At the r2SCAN+rVV10 level, r-SnO$_2$ (rutile phase) (stress-free, space group P42/mnm, the ideal rutile cell's axes a ≤ b) (remark: this method missed its lab check) shows a soft-mode wavenumber along a of 237 cm^-1, a soft-mode frequency (E ∥ b) of 237 cm^-1, a soft-mode frequency (E ∥ c) of 463 cm^-1, a fraction of the a-axis ionic permittivity due to the soft mode of 0.62, a ratio of the soft-mode dielectric strength to the ionic permittivity along b of 0.62 and a soft-mode share of the c-axis lattice permittivity of 1.

According to r2SCAN+rVV10, Co5 cluster on Cu(100) (not reacted with the substrate) (remark: this method missed its lab check) has an energy of the heaped or upright form less the flat-lying form of 0.25 eV.

According to r2SCAN+rVV10//rev-vdW-DF2, CCCHCHCHCC* → CCCHCCHCC* + H* on Ru(10$\bar{1}$5) (remark: the same calculation in rev-vdW-DF2 missed its lab check) has a barrier height from the adsorbed reactant to the transition state of 1.25 eV.

According to r2SCAN+rVV10//rev-vdW-DF2, the reaction Al(CH3CH(CH2)CH3)(CH3CH(CH3)O)* → Al(CH3CH(CH3)O)* + CH3CH(CH2)CH3* on Al-terminated Al3Ti(110) (remark: this method puts whole depositions too far uphill) has a Δ$_r$E for separately adsorbed species of 1.07 eV.

At the HSE06 + Boltzmann transport with a constant mean free path level, LaAl$_4$ (space group I4/mmm, #139) (cell and coordinates from the r²SCAN meta-GGA) (remark: the same calculation in r2SCAN missed its lab check) shows an ordinary Hall coefficient for B ∥ a and ω$_{cτ}$ ≪ 1 at 295 K (R$_H$ < 0 for electrons) of 2.29 ×10⁻¹⁰ m³/C, an ordinary weak-field Hall coefficient at 295 K with the field along the c axis (negative for electron-like carriers) of 3.90 ×10⁻¹⁰ m³/C and an ordinary Hall coefficient R$_0$ in the weak-field limit at 295 K, averaged over directions (negative for electron-like carriers) of 2.83 ×10⁻¹⁰ m³/C.

According to PBEsol, the band of the symmetric Ge-H stretch of GeH3 bonded to Ge (one mode per cell) at the reacting site before the step GeH3* → GeH* + H2(g) (at two bonded surface atoms (Ge-GeH3 and Ge-H)) on otherwise H-passivated (110) surface of Si (lateral cell size 1.3 nm²) has a ν̃_harm of 2053 cm^-1.

According to r2SCAN on HSE06 geometries, a Sb substitutional on Zn in wurtzite ZnO (charge +2, spin 1/2, about C3v symmetry, nucleus: O with 1 Sb at 1.99 Å and 3 Zn at 2.09 Å, 1.99 Å from the atom with the most spin) (remark: this charge is never the stable one; in a test radical the isotropic part was over 25% off the all-electron value) has an a$_{iso}$(¹⁷O) of -107 MHz and a uniaxial hyperfine constant b of the oxygen-17 nucleus (A∥ = a + 2b) of -18.5 MHz.

According to LAK, Li7Ge2 (space group Cmmm) (r2SCAN structure, axes c < a < b) has a ballistic conductance per unit area across the (111) plane of 0.203 ×10¹⁵ S/m².

At the r2SCAN level, an O atom (bonded to 2 In and 1 Ga; to 3 In and 1 Ga without the defect; 2.52 Å from the defect) at an O vacancy holding one H (charge -1; as H on metal; the missing O was bonded to 2 In and 1 Ga; nearest metals In at 2.0 Å, In at 2.0 Å, In at 3.4 Å, In at 3.4 Å and In at 3.5 Å) in amorphous In-Ga oxide (In:Ga = 3:1) (remark: such values missed their lab check; a learned potential made the glass; metals trap two of the electrons, and in HSE06 such forms are almost never as stable as charge +1) shows a ¹⁷O C_Q of 3.45 MHz and an EFG asymmetry parameter η of 0.32.

According to r2SCAN+rVV10, N adatom on a bare RuO$_2$(110) slab (surface coverage 0.85 /nm²) (remark: this method missed its lab check; the slab's magnetism is unchecked; the slab's magnetism is probably much exaggerated; at best metastable, as a reacted form is lower in r2SCAN+rVV10) has an energy of adsorption, negative when adsorption is favorable of -3.69 eV and an E$_{ad}$ referenced to 0.5 N$_2$ of 1.10 eV.

According to r2SCAN ΔSCF on r2SCAN+rVV10 geometries, a B atom (bonded to 3 H, and to O of the surface) of intact adsorbed BH3 on amorphous Al$_2$O$_3$ with 7.2 OH groups/nm² (at a coverage of 0.90/nm²) (remark: its lab check passed, but had no case like this; one small patch, and a learned potential made the glass; the surface is metastable, as it has a lower form; a bond of the surface opens) has a B 1s BE (vs. E$_{vac}$ of the adsorbate-free surface, one-point calibration to experiment) of 193.89 eV.

At the HSE06 on r2SCAN geometries level, cubic SiC (3C, F-43m) with 6.25% of the carbon atoms replaced by phosphorus (3.0×10²¹ cm⁻³) (neutral dopants on a regular lattice, r2SCAN cell of the dopant-free crystal, SOC off) (remark: this method missed its lab check) shows a Drude effective mass of the dopant-free host with as many conduction electrons, modelled with rigid bands of 0.402 m_e and an unscreened intraband plasma energy ħω_p of the dopant-free host with the Fermi level rigidly shifted to the same electron density of 3.22 eV.

According to PBE0-D3(BJ)//ωB97X-D3(BJ), gas-phase Ru(CO)$_3$(NH$_3$) fragmentation yielding Ru(CO)$_3$ and NH$_3$ (remark: not checked against measurements) has a BDE(0 K) of 1.46 eV.

According to r2SCAN with semicore states, a Zn atom (bonded to 5 O at 1.96 to 2.34 Å) in amorphous indium zinc oxide with an atomic In:Zn ratio of 1:3 (defect-free, melt-quenched sample 4) (remark: such values missed their lab check; a learned potential made the glass) has a C_Q (e²qQ/h) of ⁶⁷Zn of -14.4 MHz.

At the ωB97M-V with measured sublimation enthalpies and rev-vdW-DF2's formation energy of the solid level, the reaction 2 Ni(dmap)2(g) + SiH3CH3(g) → Ni2Si(s) + 4 CH3N(CH3)CH2C(CH3)O(g) + 3 H2(g) + CH4(g) (dmap: 1-dimethylamino-2-propoxide) (remark: this method missed its lab check) shows an enthalpy change of the reaction at 298 K of -0.64 eV.

At the DD-PBE0 level, the N dopant at the O site of amorphous In-Ga-O with cation ratio In:Ga = 2:1 (at the oxygen site bound to gallium at 1.86 and 1.94 Å and to indium at 2.26 Å before defect formation) (remark: a learned potential made the glass; not checked against measurements, and a related check on crystals missed; a single hole may be bound too weakly; one site in one model) shows an E$_c$ − ε(0/+) of 0.43 eV, an E$_c$ − ε(−/0) of 1.25 eV, an ε(0/+) − E$_v$ of 2.72 eV and an ε(−/0) − E$_v$ of 1.91 eV.

According to B2GP-PLYP-D3(BJ)//ωB97X-D3(BJ), the gas-phase dissociative ionization e⁻ + GaH2(SiMe3) → GaH2 + SiMe3⁺ + 2 e⁻ (remark: not checked against measurements) has a minimum energy thermochemically required for the reaction at 0 K of 9.13 eV.

At the r2SCAN level, InGaZnO4 (R3m) with W on 25% of the In sites (3.1×10²¹ cm⁻³) (crystal with Ga and Zn in separate layers, periodic array of neutral dopants, at the undoped r2SCAN lattice, no spin-orbit coupling) (remark: not checked against measurements; dopant states pin the Fermi level, so the carrier count is an estimate) shows a supercell magnetic moment per dopant atom of 2.79 Bohr magnetons, a W local moment of 2.12 Bohr magnetons and a magnetic moment on the neighbours of W of 0.04 Bohr magnetons.

At the HSE06 ΔSCF on r2SCAN geometries level, a C interstitial defect in β-Ga$_2$O$_3$ (space group C2/m, #12) (charge 0, on the O site with 3 Ga at 1.84 to 1.94 Å, atom: C with 1 O at 1.26 Å and 2 Ga at 1.94 to 1.97 Å, part of the defect) (remark: such values missed their lab check) shows a C 1s core-level binding energy shift relative to interstitial C in charge state +4 of -7.09 eV.

At the r2SCAN-D4//ωB97X-D3(BJ) level, the gas-phase dissociative ionization e⁻ + SiH3(nBu) → SiH3⁺ + nBu + 2 e⁻ (remark: not checked against measurements) shows a minimum energy thermochemically required for the reaction at 0 K of 11.61 eV.

At the rev-vdW-DF2//r2SCAN+rVV10 level, the etch step (*Ge)2GeCl2 + Cl2(g) → (*Ge)GeCl3 + *GeCl (Cl2 breaking the Ge-Ge back bond; once the site has reacted with 1 Cl2) on Si0.5Ge0.5(100)-(2×1), with one Cl on each dimer atom (at a site where one Ge atom starts bonded to Cl at 2.14, Cl at 2.25, Ge at 2.43, Ge at 2.53 Å, 1.22 nm² cell) (remark: not checked against measurements; includes the strain of a crowded layer; one random arrangement of the alloy) shows an E$_{ads}$ of the reactant prior to reaction (more negative = stronger binding) of -0.14 eV and a ΔE$_{rxn}$ (separated reactants → product) of -2.18 eV.

At the ωB97M-V/SMD//B3LYP-D4 level, the third transition state in the aqueous cleavage of the Si-N bond of Si(NH2)2F-NHSiH3 (a cluster model of silicon nitride) by HF (6 further explicit waters, etchant at 1 mol/L, associative path; at this point: H transfer) shows a Si–N(leaving group) Wiberg bond index of 0.66, an IAO partial charge of the central Si of 1.83 e and an intrinsic atomic orbital (IAO) charge of the departing nitrogen of -1.20 e.

According to PBEsol on r2SCAN+rVV10 geometries, perovskite CaTiO3 with 1 Sc for Ti and 1 Ta for Ti in 8 formula units (lowest arrangement found, stress-free, space group P1, pseudocubic axes a ≤ b ≤ c) (remark: not checked against measurements) has a mean Z*$_{aa}$(O) of -2.98 e, a mean O BEC along b of -2.97 e and a mean Z*$_{cc}$(O) of -2.93 e.

According to r2SCAN-D4//ωB97X-D3(BJ), the gas-phase dissociative electron attachment e⁻ + Al(nPr)Cl2 → AlCl2⁻ + nPr (remark: not checked against measurements) has a minimum energy thermochemically required for the reaction at 0 K of 0.98 eV.